* Ru2HfIn [P4/mmm]: DFT (r2SCAN) E_f -0.50 eV per atom
* B2 Ni5 Zn2 [Cmce]: DFT (r2SCAN) spectral reflectance R(λ) at 450 nm 52 %, spectral reflectance R(λ) at 550 nm 54 %, spectral reflectance R(λ) at 633 nm 56 %, spectral reflectance R(λ) at 650 nm 57 %
* Pd2PtSn8 [P-1]: DFT (r2SCAN) N(E_F) with SOC 0.47 per eV per atom
* ordered Mg3In0.8Ga0.2 [P4/mmm]: DFT (r2SCAN) closest Mg–Ga contact distance 3.04 Å, Mg–Mg nearest-neighbor distance 3.04 Å, closest Mg–In contact distance 3.14 Å
* Ac1 F7 Rh1 [P2_1]: DFT (r2SCAN) average spin moment per Rh atom including induced moments 1 μ_B
* Cu1 Sc1 Se2 [C2/m]: DFT (r2SCAN) closest Cu–Se contact distance 2.38 Å, closest Sc–Se contact distance 2.64 Å
* Ga1 Y1 Zn2 [P6_3/mmc]: DFT (r2SCAN) CIELAB lightness L* 84, a* (CIELAB colour) -1, CIELAB b* (+ yellow, − blue) 3, CIELAB chroma C* 4
* Ga2 Mg13 [P-1]: DFT (r2SCAN) plasma energy ħω_p 4.98 eV, r.m.s. Fermi speed 7.64 ×10⁵ m/s, ρ_0λ product 16.2 ×10⁻¹⁶ Ω m², smallest principal plasma frequency 4.30 eV, ħω_p (max) 5.34 eV, ρ × λ (best axis) 14.2 ×10⁻¹⁶ Ω m²